Simulation summary

orthorhombic ordered LaPdZn$_{0.5}$Hg$_{0.5}$Ga$_2$ (C222) by r2SCAN+SOC (remark: doubtful: the cell and its end members may not have kept one structure) → alloy formation enthalpy from the I$\bar{4}$m2 parent compounds LaPdZnGa$_2$ and LaPdHgGa$_2$ -4.225 meV per atom